Computed values

Formula & Symmetry & System & Method & Remark & Result \\
\hline
TaCuZn2 & P4mm & (110) surface, 5.9 Å film & r2SCAN+D3(BJ) & - & vacuum work function 4.4 eV \\
Mg$_3$WO$_6$ & P2$_1$/c & point defect $\mathrm{Mo_{W}}$, 1/4 substitution & TASK & - & calculated maximum gap around the Fermi energy 3.449 eV; calculated highest occupied to lowest unoccupied eigenvalue gap 3.449 eV \\
LaNi$_3$Zn$_2$ & Cmcm & - & WC & doubtful: it includes the strain energy of another functional's geometry & E$_{form}$ -0.2 eV/atom \\
digallium pentatelluride (Ga$_2$Te$_5$) & Cmc2$_1$ & free-standing 2D crystal, 2L & HSE06+D3 & doubtful & IP 5.1 eV \\
VSn$_2$TaSe$_8$ & P2/m & point defect $\mathrm{Sb_{Se}}$ (next to 1 Sn and 2 Ta), 1/16 substitution & r2SCAN+D3(BJ) & doubtful: the cells may be in different spin or electronic states, so their differences needn't come from the stated change & spin polarization ratio near the Fermi energy 35.67 %; total spin magnetic moment of the cell 2.276 Bohr magnetons \\
breyite (calcium metasilicate) & - & point defect $\mathrm{Cu_{Ca}}$ (site 3 of 3), 1/6 substitution & DFT (r2SCAN) & doubtful: the result may have an error that comes from the set-up or the analysis & mean dopant-site bond length (CN = 6) 2.257 Å \\
Hf$_2$SiGeO$_8$ & I$\bar{4}$m2 & - & DFT-PBEsol & - & V/N 11 Å^3/atom \\
monoclinic ZrO2 & P21/c & (001) surface, 10.4 Å film & DFT-PBEsol & - & IP 7.1 eV \\